Computed values

Calculations on the etch step (*O)3Si(NH2) + HF(g) + H2O(g) → (*O)2SiF(NH2) + *OH + H2O(g) (HF breaking the Si-O back bond, with H2O as the proton's relay) on α-cristobalite SiO2(101) with 4.9 single silanols per nm² (1.63 nm² cell) with HSE06-D3(BJ)//r²SCAN+rVV10 with a CCSD(T) cluster correction (remark: not checked against measurements; a better way to the gas may need less) yield a desorption energy of the gaseous product of 0.48 eV.